Calculated properties

Ba3Sr3Ag4Te14 (P-3)
functional: r2SCAN+rVV10
formation enthalpy: -1.05 eV atom⁻¹

aluminum orthoborate (AlBO3) (C2/m), temperature: 300, grain: 20
functional: Boltzmann equation in the hybrid HSE06
average κL at 300 K (HSE06, BTE): 47.44 W m⁻¹ K⁻¹
lattice thermal conductivity along the least conductive direction at 300 K (BTE, HSE06): 24.42 W m⁻¹ K⁻¹
κL anisotropy (max/min) at 300 K from the HSE06 phonon BTE: 2.48
average phonon linewidth as a percentage of frequency at 300 K from a BTE calculation at the HSE06 level: 0.74 %
proportion of lattice thermal conductivity due to interband phonon tunnelling at 300 K (Boltzmann transport, HSE06): 0.98 %
κl,avg (HSE06, T = 300 K, grain size 20 nm): 14.3 W m⁻¹ K⁻¹

KBeN (I4/mmm)
functional: r2SCAN
crystallographic density Dx: 1.84 g/cc
formation energy ΔEcp relative to the most competing phases: 155 meV per atom
cohesive energy (E_coh): 3.70 eV atom⁻¹

Ga11O15N (P1)
functional: r2SCAN
r2SCAN Boltzmann-transport lattice thermal conductivity κl along the best-conducting direction at 300 K: 14.33 W m⁻¹ K⁻¹

CaLaAlSiO6 (F-43m)
functional: r2SCAN
remark: the crystal is unstable
exothermicity of the reaction with ice: 2.08 eV per molecule

Zn2AuInTe4 (Pc), temperature: 300
functional: r2SCAN+rVV10
r2SCAN Boltzmann-transport lattice thermal conductivity κl along the best-conducting direction at 300 K: 0.95 W m⁻¹ K⁻¹
isotopically pure average lattice thermal conductivity at 300 K (r2SCAN, BTE): 0.84 W m⁻¹ K⁻¹
relative weight of four-phonon processes in the scattering of heat-conducting phonons at 300 K (r2SCAN Boltzmann transport): 29.8 %
MFP below which phonons contribute 50% of κ_lat at 300 K (r²SCAN, BTE): 16.6 nm
r2SCAN-BTE κl ∥ a at 300 K: 0.95 W m⁻¹ K⁻¹
lattice thermal conductivity along the b axis at 300 K (BTE, r2SCAN): 0.74 W m⁻¹ K⁻¹

Pd5Te2 (C2/m)
functional: r2SCAN
formation enthalpy: -0.27 eV atom⁻¹

NaPb2Mg2V3O12 (I41/acd)
functional: r2SCAN+U
volume: 12.9 Å³ per atom

LiGaAl2O5 (Ima2)
functional: r2SCAN
total (electronic + ionic) dielectric constant: 11.7

Cs2RbBa2W2O8(AsO4) (P-1)
functional: r2SCAN0
net magnetic moment μ: 0.00 μ_B/atom

SiBC2 (F-43m)
functional: r2SCAN
formation enthalpy: 0.54 eV atom⁻¹

HgZn4Te5 (Cmc21)
functional: r2SCAN+rVV10
crystallographic density Dx: 6.23 g/cc
cohesive energy (E_coh): 2.45 eV atom⁻¹

La5Pd4S(010) slab (Immm)
functional: PBEsol
surface energy γ: 0.67 J/m2

Nb3Re (Pm-3n)
functional: r2SCAN
net magnetic moment μ: 0.00 μ_B/atom

MgCu2Zn (Fm-3m)
functional: r2SCAN
net magnetic moment μ: 0.00 μ_B/atom

Pb2MnTeO6 (R3)
functional: r2SCAN+U
formation enthalpy: -1.50 eV atom⁻¹

NaSrCaGeN3(100) slab (C2/c)
functional: r2SCAN
valence band maximum below the vacuum level: 2.58 eV

Ca3BeO(100) slab (Pm-3m)
functional: r2SCAN
surface energy γ: 0.65 J/m2

InGaTeSe (R3m), temperature: 600, bands: hse06, carriers: electrons, doping: 19
functional: r2SCAN's bands fitted to HSE06's (with spin-orbit coupling)
Eg used (HSE06+SOC): 1.04 eV

Hf2ZrO6 (I4/m)
functional: r2SCAN0
net magnetic moment μ: 0.00 μ_B/atom

HfZrO2 (P321)
functional: r2SCAN
formation enthalpy: -2.84 eV atom⁻¹

D024 ZrPd3
functional: r2SCAN, intrinsic part, bands filled at 300 K
spin Hall conductivity σSH from the r2SCAN meta-GGA: 60 ħ/e S/cm
SHC for spin along the spin-current direction (r2SCAN): 22 ħ/e S/cm

Pd2GaVO4 (R-3m)
functional: r2SCAN
formation enthalpy: -1.62 eV atom⁻¹

K2FeGeO4 (C2221)
functional: r2SCAN+U
maximum on-site magnetic moment: 3.29 Bohr magnetons
magnetization: 0.00 T
E(lowest non-FM order) − E(FM): -1 meV per magnetic atom

Ru2VIn (Fm-3m)
functional: r2SCAN+rVV10
net magnetic moment μ: 0.00 μ_B/atom

Gd2Y2O4TeF2 (I4/mmm)
functional: HSE06
computed minimum direct band gap: 2.44 eV

YbTe (P63/mmc)
functional: HSE06
computed minimum direct band gap: 1.79 eV

manganese tetraboride (MnB4) (Immm)
functional: r2SCAN, with independent particles
film extinction coefficient at 365 nm: 2.24
film RI at 365 nm: 3.84

CaCu3O4 (Pm-3n)
functional: r2SCAN+U
thermal-conductivity-weighted median phonon mean free path Λ50 at 300 K (Boltzmann transport, r2SCAN with Hubbard U): 57.9 nm
r2SCAN+U BTE 4ph share of heat-carrying phonon scattering at T = 300 K: 4.0 %

yttrium arsenide (YAs) (P63/mmc), (20-21) surface plane
functional: r2SCAN
surface energy γ: 1.09 J/m2

W3Mn (Fm-3m)
functional: r2SCAN, with independent particles
film extinction coefficient at 365 nm: 2.98
film RI at 365 nm: 3.20

yttrium oxyfluoride (YOF) (P4/n)
functional: r2SCAN
K0: 116 GPa